Calculations on (Ge,Ho)O$_{x}$-inserted amorphous SiO$_{2}$/HfO$_{2}$ (inserted cations: 50% Ge, 50% Ho) with r²SCAN (remark: a learned potential made the glass) yield a threshold shift of -0.225 V, an added thickness of 2.60 Å and an energy per cation from its crystalline oxide of 0.129 eV.
With r2SCAN+rVV10 with HSE06 band edges, we obtain for a fcc Ag(110)/orthorhombic BaPdS$_{2}$(110) stack (remark: this method failed a lab check: a barrier's change between two metals on one substrate) an electron barrier of 0.0913 eV and a hole barrier of 1.11 eV.
With r2SCAN+rVV10, we obtain for a film of orthorhombic CaTiO$_{3}$(100) on orthorhombic YAlO$_{3}$(001) a work of separation of 3.13 J/m², a shortest distance across of 1.90 Å and an interface dipole of -0.243 eV.
With r2SCAN+rVV10 with HSE06 band edges, we obtain for cubic GaAs(110) with a cubic ErAuSn(110) overlayer (remark: 4f levels left out) a valence offset (film less substrate) of 0.824 eV and a conduction offset (film less substrate) of -0.455 eV.
Calculations on monolayer MoS2 on IrO2(110) with r2SCAN+rVV10 yield a unrelaxed work of separation of 0.685 J/m², a spacing of 2.05 Å, a work function of the contact of 6.01 eV and a change of vacuum level on adding the sheet of -0.708 eV.
Calculations on Sc(0001)/Ta$_{2}$C(0001) with r2SCAN+rVV10 yield a work of separation of 3.95 J/m², a work of adhesion (at most twice the metal's surface energy) of 3.00 J/m², a contact angle of 0 degrees and a spacing of 2.56 Å.
Calculations on a film of δ-NbN(100) on monoclinic NdCuS$_{2}$(110) with r2SCAN+rVV10 (remark: this method failed a lab check: work of separation) yield a work of separation of 0.902 J/m².
Calculations on a film of α-SrTa$_{2}$O$_{6}$(001) on cubic Bi$_{2}$Sn$_{2}$O$_{7}$(110) with r2SCAN+rVV10 yield a work of separation of 1.07 J/m², a shortest distance across of 2.02 Å and an interface dipole of -0.188 eV.
With r2SCAN+rVV10, we obtain for a film of body-centered tetragonal In(101) on delafossite PtCoO$_{2}$(0001) a work of separation of 4.33 J/m², a shortest distance across of 2.54 Å and a contact potential of -1.29 eV.
With r2SCAN+rVV10, we obtain for a film of L-Mg$_{2}$NF(101) on rhombohedral Bi$_{2}$Te$_{2}$Se(0001) a work of separation of 0.352 J/m², a shortest distance across of 3.06 Å and an interface dipole of -0.575 eV.
With r2SCAN+rVV10, we obtain for a film of tetragonal CoPt(101) on monoclinic La$_{2}$Si$_{2}$O$_{7}$(001) (remark: this method failed a lab check: work of separation) a work of separation of 1.19 J/m².
With r²SCAN, we obtain for Hf$_{3}$Ni/a-HfSiO$_{4}$ (remark: a learned potential made the glass) a work function of the parted electrode of 3.46 eV and a unrelaxed work of separation of 3.19 J/m².
Calculations on 4H-SiC covered by a-AlScO$_{3}$ with r²SCAN (remark: a learned potential made the glass) yield an insulator density of 3.22 g/cm³ and an insulator's optical permittivity of 3.32.
Calculations on orthorhombic Ca$_{2}$Si(100) with a zircon-type HfSiO$_{4}$(110) overlayer with r2SCAN+rVV10 with HSE06 band edges yield a valence offset (film less substrate) of -5.72 eV and a conduction offset (film less substrate) of 0.896 eV.
Calculations on PtS$_{2}$ monolayer/TiC(100) with r2SCAN+rVV10 yield a unrelaxed work of separation of 0.738 J/m², a spacing of 2.62 Å, a work function of the contact of 4.62 eV and a change of vacuum level on adding the sheet of 0.364 eV.
With r2SCAN+rVV10 with HSE06 band edges, we obtain for tetragonal AlInP$_{2}$(001) [zincblende (100)] with an orthorhombic LaYO$_{3}$(100) overlayer a valence offset (film less substrate) of -2.39 eV and a conduction offset (film less substrate) of 1.78 eV.
With r2SCAN+rVV10, we obtain for a film of fcc Al(111) on hexagonal MoS$_{2}$(0001) (remark: this method failed a lab check: work of separation) a work of separation of 0.478 J/m².
Calculations on hexagonal BN(0001) with a hexagonal Na$_{3}$As(0001) overlayer with r2SCAN+rVV10 with HSE06 band edges yield a valence offset (film less substrate) of 4.05 eV and a conduction offset (film less substrate) of -0.747 eV.
With r2SCAN+rVV10, we obtain for a film of rock-salt MgO(100) on hexagonal K$_{3}$P(0001) a work of separation of 0.254 J/m² and a shortest distance across of 2.87 Å.
Calculations on Nb in Al at 700 K with r²SCAN yield a volume added per dissolved atom of 2.50 Å³.
With r2SCAN+rVV10, we obtain for a film of body-centered tetragonal In(001) on PbFCl-type BaHCl(001) a shortest distance across of 3.10 Å and an interface dipole of 0.0724 eV.
With r2SCAN+rVV10, we obtain for a film of orthorhombic TiSi(001) on wurtz-stannite Cu$_{2}$CdSiS$_{4}$(010) (remark: this method failed a lab check: work of separation) a work of separation of 1.49 J/m².
Calculations on a film of orthorhombic Si$_{2}$N$_{2}$O(110) on trigonal TiS$_{2}$(0001) with r2SCAN+rVV10 yield a work of separation of 0.452 J/m², a shortest distance across of 1.72 Å and an interface dipole of 0.0761 eV.
With r2SCAN+rVV10 with HSE06 band edges, we obtain for an ε-Cu$_{15}$Si$_{4}$(100)/cubic LaP(100) stack (remark: this method failed a lab check: a barrier's change between two metals on one substrate) an electron barrier of -0.391 eV and a hole barrier of 0.465 eV.